DFT results

Q: What does HSE06 give for interstitial H near the interface of SiO2 on the polar faces of 4H-SiC (model 3) (2.4 Å into the amorphous SiO2 from interface 2, the C face, (000-1), of 4H-SiC against SiO2, bonded to 1 O at charge +1, bonded to 1 O at charge -1) (remark: one site in one model; its rebonding leaves an atom further out short of a bond; involves a charge that breaks a bond of the interface's own; the H stays a proton, with its electrons on the stack's own atoms)?
A: The spin-only total magnetic moment of the supercell, charge state -1 is 0.00 Bohr magnetons, the d_min of the H atom (bond to O, q = -1) is 0.960 Å and the q_IAO(H), charge state -1 is 0.39 e.